First-principles data

[GFN1-xTB (tight binding)] niobium molybdenum sulfide NbMoS3 in P21/m: N(E) within ~0.4 eV of EF = 0.492 states/eV per atom
[r2SCAN] Ge3SiO8 in C2: lattice constant a = 7.045 Å, b-axis lattice constant = 7.040 Å, lattice constant c = 7.025 Å
[PBEsol] NbHfSe2Te2 in P2/m, sheet, 1 layer: N(E) within ~0.2 eV of EF = 0.545 states/eV per atom
[PBE] Pb5Se4Te in C2/m, (100) facet, 12.6 Å film: electron affinity (EA) = 3.9 eV